DFT results

formula; symmetry; method; result
MgLiFrS2; I-4m2; r2SCAN + spin-orbit coupling; "spin splitting ΔEVB 53 meV; valence-band spin-splitting strength αv 0.20 eV Å; conduction-band spin splitting 0.00 meV"
Cs2MgI3Br; Immm; r2SCAN + spin-orbit coupling; "spin splitting ΔEVB 0.00 meV; valence-band spin-splitting strength αv 0.00 eV Å; conduction-band spin splitting 0.00 meV; conduction-band spin-splitting coefficient α 0.00 eV Å"
C3H5ClCu2N4S; C2/c; r2SCAN + spin-orbit coupling; "spin splitting ΔEVB 0.00 meV; valence-band spin-splitting strength αv 0.00 eV Å; conduction-band spin splitting 0.00 meV; conduction-band spin-splitting coefficient α 0.00 eV Å"
RaGaAtO6; P312; r2SCAN + spin-orbit coupling; "spin splitting ΔEVB 120 meV; conduction-band spin splitting 0.00 meV"
LiBSe3; P-1; r2SCAN + spin-orbit coupling; "spin splitting ΔEVB 0.00 meV; valence-band spin-splitting strength αv 0.00 eV Å; conduction-band spin splitting 0.00 meV; conduction-band spin-splitting coefficient α 0.00 eV Å"
Ca3Pa2MgP6; C2/m; r2SCAN + spin-orbit coupling; "spin splitting ΔEVB 0.00 meV; valence-band spin-splitting strength αv 0.00 eV Å; conduction-band spin splitting 0.00 meV; conduction-band spin-splitting coefficient α 0.00 eV Å"
TlHgIBr2; P21/m; r2SCAN + spin-orbit coupling; "spin splitting ΔEVB 0.00 meV; valence-band spin-splitting strength αv 0.00 eV Å; conduction-band spin splitting 0.00 meV; conduction-band spin-splitting coefficient α 0.00 eV Å"
InLiRb2H6; Fm-3m; r2SCAN + spin-orbit coupling; "spin splitting ΔEVB 0.00 meV; valence-band spin-splitting strength αv 0.00 eV Å; conduction-band spin splitting 0.00 meV; conduction-band spin-splitting coefficient α 0.00 eV Å"